Simulation summary

HSE gives monoclinic Ag4Br2Cl2F (space group C2/m, monoclinic) a calculated Eg of 0.00 eV.

r²SCAN predicts that tetragonal Fe4ScP2 (space group P42/mnm, tetragonal) has an electric field gradient Vzz at Sc of -1.07 ×10²¹ V/m², an EFG asymmetry parameter η at the Sc site of 0.90, a magnitude of the Sc quadrupole coupling constant of 5.68 MHz, a Sc NQR frequency ν_NQR (highest line) of 1.11 MHz, an electric field gradient Vzz at Fe of -2.14 ×10²¹ V/m² and an EFG asymmetry parameter η at the Fe site of 0.24.

r²SCAN predicts that tetragonal Al6MoNb (space group P4/mmm, tetragonal) (remark: metallic, and in good metals electrons carry most of the heat) has a K/μ of 1.29, a vl of 7.80 km s⁻¹, a transverse elastic wave velocity vt of 4.81 km s⁻¹, an average elastic wave velocity vm of 5.31 km s⁻¹, a Debye temperature θD of 636 K and a theoretical minimum κL of 1.6 W/(m·K).

r²SCAN gives monoclinic CuLaH4 (space group P21/m, monoclinic) a reflectance (λ = 450 nm) of 29 %, a reflectance (λ = 550 nm) of 38 %, a reflectance (λ = 633 nm) of 41 % and a reflectance (λ = 650 nm) of 41 %.

r²SCAN gives tetragonal PtRhFeTi (space group I-4m2, tetragonal) a mean atomic volume of 14.2 Å^3/atom.

r²SCAN predicts that hexagonal Ta2GeC (space group P63/mmc, hexagonal) has a shear modulus μ of 114 GPa, a Young modulus of 293 GPa, a Poisson's ratio of 0.28, a ρ of 13.1 g cm⁻³, a bulk modulus −V(∂P/∂V) of 225 GPa and a universal anisotropy of 1.1.

HSE gives monoclinic iron tetraphosphide (FeP4) (space group C2/c, monoclinic) a calculated Eg of 1.59 eV. Experiment gives FeP4 (monoclinic, P21/c) a band gap of 0.32 eV (300 K, thermal gap, twice the resistivity activation energy, resistivity vs temperature).

r²SCAN predicts that Y6AuSe3S2 (space group C2/m) has a C44 of 62.0 GPa, a C55 of 60.2 GPa, a C66 of 46.4 GPa, a C15 of -22.1 GPa, a C25 of 22.1 GPa and a C35 of -1.9 GPa.